Calculated properties

Task: estimate the DFT (r2SCAN) result for Al2LaO6Y (R32) (uniaxial strain ε = -1% along [0001]).
Answer: energy difference ΔE with respect to the unstrained lattice 1.330 meV/atom and uniaxial stress (+ tensile, − compressive) -3.805 GPa

Task: estimate the GLLB-SC result for GaAlN2 (P3m1).
Answer: calculated minimum direct band gap 4.008 eV

Task: estimate the DFT (PBE) result for Hf2ZrSnO8 (Pmm2).
Answer: heat of formation -2.98 eV per atom

Q: What does PBE+D3 give for Mg2STe (R3m)?
A: The calculated band gap Eg is 1.54 eV.